PBEsol gives diamond-cubic Ge [Fd-3m] (at 8 GPa) a cell length a of 5.513 angstrom, a D_calc of 5.760 g/cm^3 and a mean nearest-neighbour distance of 2.387 angstrom. Experimentally, Ge (Fd-3m) at ambient pressure has a density of 5.323 g/cm³ (at STP). Experimentally, Ge (diamond, Fd-3m) at ambient pressure has a = 5.66 Å. PBEsol predicts that CsPbBr2Cl [P4/mmm, No. 123] (biaxially strained by -1.6% in the (100) plane) has a volume of 37.9 Å³ per atom.